Calculated properties

compound & space group & case & theory & remark & result \\
\hline
the aqueous cleavage of the Ge-Ge bond of GeH2(OH)-GeH3 (a cluster model of germanium) by F⁻ & - & 3 further explicit waters, etchant at 1 mol/L, associative path & ωB97M-V/C-PCM//B3LYP-D4 & this method missed its lab check & G(product complex) − G(separated reactants) at 25 °C 26.5 kJ mol⁻¹ \\
amorphous SiO2 with an areal OH density of 4.1 groups/nm² & - & reaction O-H* + (O)2TaCl3* → (O)3TaCl2* + HCl (later ligand exchange; following O-H* + TaCl5 → O-TaCl4* + HCl and then O-H* + O-TaCl4* → (O)2TaCl3* + HCl; the grafted Ta is bonded to two O of the surface), cell cross-section 1.45 nm² parallel to the surface & r2SCAN+rVV10 & this method missed its lab check on barriers; may be largely strain; one patch of a glass that a learned potential made & E_act 1.13 eV; reverse barrier from the adsorbed products 0.48 eV \\
gaseous InMe2(tBu) & - & - & PBE0-D3(BJ) & - & μ 0.13 D; E(HOMO) -6.16 eV; calculated frontier orbital energy gap 5.23 eV; ZPVE 499.1 kJ mol⁻¹; standard molar entropy at 298 K 479 J/(mol K); harmonic vibrational frequency of the most intense IR band 2983 cm^-1 \\
sinoite (disilicon dinitride oxide) & - & Ir-on-Si substitution & r²SCAN & - & nearest-neighbour distance dNN of Ir (neighbour: N), charge -2 1.98 Å; distance of the Ir atom from the lattice site, charge -2 0.61 Å; nearest-neighbour distance dNN of Ir (neighbour: N), charge -3 2.02 Å; distance of the Ir atom from the lattice site, charge -3 0.68 Å; nearest-neighbour distance dNN of Ir (neighbour: N), charge -4 2.08 Å; distance of the Ir atom from the lattice site, charge -4 0.74 Å \\
gaseous chlorine monofluoride (ClF) & - & Cl atom (bonded to F), isolated molecule & RPBE ΔSCF on r2SCAN+rVV10 geometries & - & Cl 2p3/2 CEBE (vs. vacuum, calibrated to one measured line) 209.27 eV; Cl 2p3/2 core-electron binding energy shift (ΔCEBE) relative to Cl bound to H in an isolated HCl molecule 1.88 eV \\
F in place of one Ta atom 0.6 Å below the N-terminated ε-TaN(10-11) surface & - & F relaxes off the site & r2SCAN+rVV10 on rescaled rev-vdW-DF2 geometries & the same calculation in rev-vdW-DF2 missed its lab check on pure metals; metastable, as the impurity lies over 1 eV lower away from the site & reaction energy for substituting F for Ta, consuming HF(g) and yielding ½ H2(g) and Ta(s) 0.26 eV \\
3C-SiC & F-43m & interstitial N & DD-RSH-CAM & a lower state may be missing; this method missed its lab check on levels & PL band width W(300 K) for hole capture by the 0 state 0.55 eV \\
ZrO2 with the monoclinic P21/c structure, N incorporated on 6.25% of anion sites, O-site vacancies (3.12%) providing charge compensation & - & no external stress, supercell composition Zr32O58N4 & LDA & not checked against measurements & average high-frequency dielectric constant ε∞ 5.46 \\
corundum (alumina) & - & interstitial H atom paired with a Si-on-Al substitution, most stable geometry for each charge state & HSE06 & not checked against measurements & relaxation volume of the defect with charge -1, electron chemical potential at the VBM 10.0 Å3; trace of the relaxation volume tensor for q = -1, EF at the CBM 1.8 Å3 \\
reactant complex of the gas-phase ligand exchange CoCp2 + AlH3 → CoHCp + AlH2Cp & - & total electron spin 1/2 & ωB97X-D3(BJ) & - & Co–C separation for the bond that undergoes scission in the reaction 2.09 Å; Co–C Mayer BO (bond cleaved in the reaction) 2.18; Al–H separation for the bond that undergoes scission in the reaction 1.59 Å; Al–H Mayer BO (bond cleaved in the reaction) 0.95; Co–H distance (bond formed in the reaction) 3.48 Å; Mayer bond order of the Co–H bond formed in the reaction 0.00 \\
F on O's site in amorphous In-Ga oxide (In:Ga = 1:5) & - & at an O site originally bonded to Ga at 1.87 Å, Ga at 1.91 Å, Ga at 1.92 Å & r²SCAN & a learned potential made the glass; not checked against measurements; one site in one model; in a larger cell the conduction band may take its electrons; includes a lasting rearrangement of the glass & Ec − ε(-/+) -0.99 eV \\
gas-phase dissociative ionization e⁻ + MoCp2Cl2 → MoCpCl2 + Cp⁺ + 2 e⁻ & - & - & PBE0-D3(BJ)//ωB97X-D3(BJ) & not checked against measurements & thermodynamic threshold (T = 0 K) 10.70 eV \\